crystal; symmetry; functional; result
RbTl2GaF6; P2_1/c, no. 14; r2SCAN; "electrons per atom (filled shells, Rb 4p) 5.9; band centre from the valence band top (filled shells, Rb 4p) -7.93 eV; electrons per atom (filled shells, Tl 6s) 1.8; band centre from the valence band top (filled shells, Tl 6s) -1.74 eV; electrons per atom (filled shells, Tl 6p) 0.4; band centre from the valence band top (filled shells, Tl 6p) -2.33 eV"
MgIn12Ga7; R-3; r2SCAN; "electrons per atom (filled shells, Ga 4p) 2.1; band centre from the Fermi level (filled shells, Ga 4p) -3.50 eV"